Calculated properties

Calculations on Ti$_7$Fe$_{17}$Si$_8$ [Fm$\bar{3}$m] with r2SCAN meta-GGA yield a total magnetic moment per atom of 0.12 Bohr magnetons per atom. With r²SCAN+rVV10, we obtain for thallium bismuth diselenide (TlBiSe$_2$) [Fd$\bar{3}$m] a total magnetic moment per atom of 0.00 Bohr magnetons per atom. Calculations on Mg3HgAs16 [C2] with r2SCAN meta-GGA yield a total magnetic moment per atom of 0.00 Bohr magnetons per atom. Calculations on ScIr3B [P4/mbm] with r2SCAN meta-GGA (remark: the magnetic order is undecided) yield a total magnetic moment per atom of 0.00 Bohr magnetons per atom.